First-principles data

Task: estimate the rev-vdW-DF2//r2SCAN+rVV10 result for the reaction H* + H* → H2(g) (recombinative desorption) at the two atoms of one dimer (Si-H and Si-H) on Si(001)-(2×1), otherwise clean, 1 subsurface P atom under the site (2.36 nm² supercell) (remark: r2SCAN+rVV10 missed its lab check on barriers).
Answer: activation energy 2.46 eV and reverse reaction barrier relative to the adsorbed product state 0.71 eV

Task: estimate the a collision-limit estimate on ωB97M-V//PBE0-D3(BJ) result for the gas-phase reaction AlMe2(OCH2CF3) → AlMe2 + OCH2CF3 (remark: not checked against measurements).
Answer: log10 of the upper limit to the high-pressure-limit rate constant (s⁻¹) at 200 °C -37.2, log10 of the upper limit to the high-pressure-limit rate constant (s⁻¹) at 300 °C -27.3 and log10 of the upper limit to the high-pressure-limit rate constant (s⁻¹) at 400 °C -20.4

Task: estimate the transition-state theory on PBEsol with r2SCAN+rVV10's prefactor result for an isolated Mo adatom on Mo(110) with in-surface Au at a concentration of 1/4 ML (remark: not checked against measurements; the adatom is metastable, as it's lower once it enters or rearranges the surface; the added element's arrangement is assumed; the prefactor is assumed, and may be tenfold off).
Answer: exchange frequency per pathway with a surface atom at 25 °C 0.00026 s⁻¹, exchange frequency per pathway with a surface atom at 100 °C 0.43 s⁻¹, exchange frequency per pathway with a surface atom at 250 °C 2000 s⁻¹ and exchange frequency per pathway with a surface atom at 400 °C 210000 s⁻¹

Task: estimate the r2SCAN result for Mg-doped monoclinic HfO2 (P21/c) with Mg on 3.12% of cation sites and charge-compensating vacancies on 1.56% of O sites (Hf31MgO63 SQS supercell, one configuration, matched to the polar phase's (001) plane at -3% biaxial strain, own lowest-energy orientation) (remark: not checked against measurements).
Answer: shortest lattice parameter of the pseudocubic cell 4.877 Å, intermediate axis length of the pseudocubic unit cell 5.082 Å and long-axis lattice parameter of the pseudocubic cell 5.406 Å

Q: What does scalar-relativistic r2SCAN give for the He + Cl system (two neutral atoms in free space) (lowest electronic state identified)?
A: The E_HOMO at R = 0.25 Å is -2.00 eV, the E_HOMO at R = 0.3 Å is -2.64 eV, the E_HOMO at R = 0.35 Å is -3.29 eV, the E_HOMO at R = 0.4 Å is -3.53 eV, the E_HOMO at R = 0.45 Å is -3.53 eV and the E_HOMO at R = 0.5 Å is -3.45 eV.

Task: estimate the LC-ωPBE-D3(BJ)/SMD//B3LYP-D4 result for Ge–Ge bond rupture on HF2⁻ attack in aqueous medium (germanium represented by the cluster GeHF2–GeH3) (3 additional explicit water molecules, 1 M etchant, associative mechanism) (remark: this method missed its lab check; no saddle was found, so a constrained structure stands in for it).
Answer: G(TS1) − G(separated reactants) for Ge–F bond formation with H transfer at 25 °C 31.0 kJ/mol

Task: estimate the HSE06 on r2SCAN geometries result for an H atom (of a hydroxyl; nearest O at 1.015 and 1.57 Å; its O has Zn at 2.05 Å (which has 4 O), In at 2.16 Å (6 O), In at 2.16 Å (6 O)) at interstitial H (charge +1; as a hydroxyl; nearest metals Zn at 2.2 Å, Zn at 2.3 Å, In at 2.7 Å, In at 2.7 Å and In at 2.8 Å) in amorphous In-Ga-Zn oxide (In:Ga:Zn = 4:1:1) (remark: such values missed their lab check, which had only other elements; a learned potential made the glass; includes a lasting rearrangement of the glass).
Answer: ²H quadrupole coupling constant C_Q 0.161 MHz and asymmetry parameter η of the electric field gradient tensor 0.05

Q: What does rev-vdW-DF2//r2SCAN+rVV10 give for the reaction O-H* + Hf(NMe2)4 → O-Hf(NMe2)3* + HNMe2 (Hf(NMe2)4 = tetrakis(dimethylamido)hafnium) at a full inhibitor layer of trimethoxy(propyl)silane (bound by Si(nPr)(OMe)3 + H* → SiC5H13O2* + CH4O; 2.0 per nm²) on amorphous WO3 with 4.1 OH per nm² (a model of tungsten's native oxide) (1.46 nm² cell) (remark: not checked against measurements; from a constrained structure, not a true saddle; one patch of a glass that a learned potential made)?
A: The transition-state level, with the zero of energy at the separated reactants is 0.82 eV and the shift of the transition-state energy by the inhibitor, inhibited less uninhibited surface, each at its best site is 1.92 eV.

Task: estimate the transition-state theory on HSE06-D3(BJ)//r2SCAN+rVV10 with a ωB97M-V cluster correction result for the reaction Si-H* + SiHCl3 → Si-Cl* + SiH2Cl2 (ligand's swap with surface hydrogen) on H/Si(100)-(2×1) with one H at each end of every dimer (cell area 1.18 nm²) (remark: not checked against measurements).
Answer: base-10 logarithm of the forward reaction rate constant (s⁻¹) from the adsorbed complex at 300 °C -2.6 and base-10 logarithm of the forward reaction rate constant (s⁻¹) from the adsorbed complex at 400 °C -0.4

Q: What does B2GP-PLYP-D3(BJ)//ωB97X-D3(BJ) give for the gas-phase dissociation SnMe(CF3) → SnMe + CF3 (remark: not checked against measurements)?
A: The BDE(0 K) is 2.43 eV.

Task: estimate the r2SCAN result for Cu substituting for Al at the Σ3 (111)[1-10] symmetric tilt grain boundary in CsCl-type RuAl (one solute atom per 0.62 nm²) (remark: not checked against measurements; the fracture surfaces are metastable).
Answer: Rice-Wang change in cleavage work per impurity atom (negative when embrittling), impurity at its minimum-energy site on either cleaved surface -0.19 eV, change in work of separation per unit area (solute at its most stable site on either fracture surface) -0.05 J/m^2 and energy to transfer the solute from a substitutional site in bulk RuAl to its most stable site on either fracture surface -0.84 eV

Q: What does HSE06 ΔSCF give for the mean line of the regular Hf atoms inside the amorphous HfO2 in a stack of amorphous InGaZn4O7 capped with amorphous HfO2 (remark: one small model of the interface)?
A: The Hf 4f BE shift with respect to HfF4 vapour (energy zero: a-InGaZn4O7 valence band maximum for the solid, vacuum level for the vapour) is -11.64 eV.

Q: What does CCSD(T)//ωB97X-D3(BJ) give for the gas-phase dissociation CF3CH2OH → CF3CH2 + OH (parent molecule: 2,2,2-trifluoroethanol) (remark: not checked against measurements)?
A: The BDE(0 K) is 4.02 eV.

Task: estimate the scalar-relativistic MP2 result for the K + Cu system (two neutral atoms in free space) (lowest state found, referenced to the free atoms) (remark: not checked against measurements).
Answer: interaction potential at an internuclear distance of 0.5 Å 1051.1 eV, interaction potential at an internuclear distance of 0.6 Å 557.6 eV, interaction potential at an internuclear distance of 0.7 Å 307.4 eV, interaction potential at an internuclear distance of 0.8 Å 180.9 eV, interaction potential at an internuclear distance of 0.9 Å 112.4 eV and interaction potential at an internuclear distance of 1 Å 71.82 eV

Q: What does ωB97M-V//ωB97X-D3(BJ) give for the Br-loss channel forming FeBr(CO)2⁻ in DEA to gaseous FeBr2(CO)2 (remark: not checked against measurements; spin-contaminated)?
A: The thermodynamic threshold (T = 0 K) is 0.92 eV.

Q: What does LC-ωPBE-D3(BJ)/SMD//B3LYP-D4 give for the reaction NH2OH + SiF(OH)2(OSiH3) → SiF(OH)2(ONH2) + SiH3(OH) in aqueous solution (solutes in molecular (undissociated) form, 1 M in pure water, implicit solvation only) (remark: checked against only a few measurements)?
A: The ΔG_rxn at 25 °C is 22.9 kJ/mol.

Task: estimate the ωB97M-V/SMD//B3LYP-D4 result for the third transition state in the aqueous cleavage of the Si-N bond of SiH(OH)2-NHSiH3 (a cluster model of silicon nitride) by F⁻ (3 further explicit waters, etchant at 1 mol/L, associative path; at this point: Si-N breaks and H transfer).
Answer: Si(central)–N(leaving) Wiberg index 0.16, IAO charge on the central Si atom 1.69 e and IAO charge on the leaving N -1.00 e

Q: What does r2SCAN ΔSCF on r2SCAN+rVV10 geometries give for an O atom (bonded to H and C, and to Al of the surface) of intact adsorbed MeOH on clean Al(111) (coverage 0.91 × 10¹⁴ cm⁻²) (remark: not checked against measurements)?
A: The core-level O 1s binding-energy shift (relative to O bonded to H and C in gaseous MeOH, after adding the adsorbate-free surface's work function) is -0.86 eV, the initial-state part of the O 1s shift (relative to O bonded to H and C in gaseous MeOH, after adding the adsorbate-free surface's work function) is 2.65 eV and the final-state (screening) part of the O 1s shift (relative to O bonded to H and C in gaseous MeOH, after adding the adsorbate-free surface's work function) is -3.51 eV.

Q: What does LAK + Boltzmann transport with a constant relaxation time give for BaIn2 (Imma, #74) (r2SCAN-relaxed structure, a < b < c) (remark: the same calculation in r2SCAN missed its lab check on Hall coefficients for a constant mean free path)?
A: The normal Hall coefficient at 295 K (low field along a, negative for n-type conduction) is 12.1 ×10⁻¹⁰ m³/C, the weak-field ordinary Hall coefficient at 295 K with the magnetic field along the b axis is 42.4 ×10⁻¹⁰ m³/C, the ordinary weak-field Hall coefficient at 295 K with the field along the c axis (negative for electron-like carriers) is 19.0 ×10⁻¹⁰ m³/C and the ordinary Hall coefficient R_0 in the weak-field limit at 295 K, averaged over directions (negative for electron-like carriers) is 24.5 ×10⁻¹⁰ m³/C.

Task: estimate the LAK with a full core hole on r2SCAN geometries result for an O atom (neighbours Ga at 1.82 Å (which has 4 O), Zn at 1.99 Å (4 O), In at 2.10 Å (5 O)) in reduced-density amorphous InGaZnO4 (ρ = 5.53 g cm⁻³) (melt-quench model no. 2, without defects, 1 eV smearing, energy calibration from the experimental ZnO peak position) (remark: not checked against measurements; a learned potential made the glass).
Answer: O K-edge absorption cross section at the 1st of 4 peaks 1.02 Mb, σ_peak (O K-edge, 2nd of 4 peaks) 0.80 Mb, O K-edge absorption cross section at the 3rd of 4 peaks 0.70 Mb and σ_peak (O K-edge, peak 4 of 4) 0.48 Mb

Task: estimate the HSE06-D3(BJ)//r2SCAN+rVV10 result for a neutral Bi atom on Si's site in Si(001)-(2×1):Cl (2.36 nm² supercell) (remark: r2SCAN+rVV10 missed its lab check; its electronic state is in doubt).
Answer: E(layer 6) − E(layer 9) 0.02 eV and segregation energy from the ninth atomic layer to the top atomic layer, with that site's Cl gone to the gas as ½ Cl2 (negative if favourable) -0.09 eV

Q: What does ωB97M-V//ωB97X-D3(BJ) give for the gas-phase dissociation In(NMe2)3 → In(NMe2)2 + NMe2 (remark: not checked against measurements)?
A: The BDE(0 K) is 2.37 eV.

Q: What does HSE06 on r2SCAN geometries give for an O atom (bonded to 2 Ga and 2 Zn; to 2 Ga and 1 Zn without the defect; 2.86 Å from the defect) at an O vacancy (charge 0; the missing O was bonded to 1 In, 1 Ga and 2 Zn; nearest metals Ga at 1.4 Å, Zn at 1.4 Å, In at 2.5 Å, Zn at 2.7 Å and Zn at 3.4 Å) in amorphous InGaZnO_x (In/Ga/Zn molar ratio 1/3/2) (remark: such values missed their lab check; a learned potential made the glass)?
A: The ¹⁷O quadrupole coupling C_Q (eQV_zz/h) is 4.37 MHz.

Task: estimate the rev-vdW-DF2 result for the dissociation of adsorbed CH3CHC into adsorbed CH2CHC and adsorbed H on the Si-terminated (021) surface of C49-TiSi2 (indexed with a < c < b).
Answer: length of the breaking C-H bond in the transition state 1.62 Å, TS imaginary mode frequency with a frozen slab (absolute value) 884 cm-1, total net Bader charge of the adsorbed species in the TS geometry -1.89 e and ZPE correction to E_a,fwd -0.16 eV